At the HSEsol level, the (110) surface of CuPtSb in F-43m (8.6 Å film) (remark: doubtful: it includes the strain energy of another functional's geometry) shows a surface energy σ of 1.06 J/m2.
At the r2SCAN level, a (110)-oriented surface of Ti₄CrPd₃ in P4/mmm (film 4.1 angstroms in thickness) (remark: doubtful) shows a surface energy σ of 1.80 J/m2.
According to optB88-vdW, a (11-20)-oriented surface of SrGa₅ in P6/mmm (film 9.1 angstroms in thickness) (remark: doubtful: it includes the strain energy of another functional's geometry) has a surface energy σ of 0.70 J/m2.
According to r2SCAN, a (100)-oriented surface of PdNi₄ in C2/m (film 7.2 angstroms in thickness) (remark: doubtful: it includes the strain energy of another functional's geometry) has a surface energy σ of 2.06 J/m2.
At the PET-OMAD-S (machine-learned potential) level, a (010)-oriented surface of NaAuSe₂ in P2₁/c (film 16.7 angstroms in thickness) shows a surface energy σ of 0.66 J/m2.
At the PET-MAD-S 1.6 (machine-learned potential) level, a (100)-oriented surface of TiRh₂Sn in I4/mmm (film 4.1 angstroms in thickness) shows a surface energy σ of 1.79 J/m2.
According to SCAN+rVV10, a (001)-oriented surface of IrB in Pnma (film 8.1 angstroms in thickness) (remark: doubtful: it includes the strain energy of another functional's geometry) has a surface energy σ of 2.95 J/m2.
At the r2SCAN level, a (0001)-oriented surface of Au₂Cu₃ in R-3m (film 3.6 angstroms in thickness) shows a surface energy σ of 1.41 J/m2. As measured, Cu0.6Au0.4 (alloy) has a mean surface energy of 0.93 J/m² (1123 K).
According to SevenNet-l3i5 (machine-learned potential), the (11-20) surface of SrAg2Te2 in P-3m1 (13.9 Å film) has a surface energy σ of 0.30 J/m2.
According to PBEsol, the (101) surface of RuAl2 in I4/mmm (5.9 Å film) has a surface energy σ of 2.49 J/m2.
At the HISS level, the (311) surface of L12 MnNi3 in Pm-3m (6.3 Å film) (remark: doubtful: it includes the strain energy of another functional's geometry) shows a surface energy σ of 1.70 J/m2.
According to HISS, a (110)-oriented surface of Sr₂SnS₃ in C2/c (film 10.8 angstroms in thickness) (remark: doubtful: it includes the strain energy of another functional's geometry) has a surface energy σ of 0.56 J/m2.
At the HISS level, a (11-20)-oriented surface of Mg₂Zn₃SSe₄ in R3m (film 4.0 angstroms in thickness) (remark: doubtful: it includes the strain energy of another functional's geometry) shows a surface energy σ of 0.35 J/m2.
At the HSE12 level, a (100)-oriented surface of Cr₈N in P4₂/mnm (film 12.4 angstroms in thickness) (remark: doubtful: it includes the strain energy of another functional's geometry) shows a surface energy σ of 3.55 J/m2.
According to HSE06, the (001) surface of FePt2 in I4/mmm (5.7 Å film) (remark: doubtful: it includes the strain energy of another functional's geometry) has a surface energy σ of 1.42 J/m2.
At the SevenNet-0 (machine-learned potential) level, a (10-10)-oriented surface of Sc₃CoIn₃Ge₂ in P-62m (film 6.1 angstroms in thickness) shows a surface energy σ of 0.85 J/m2.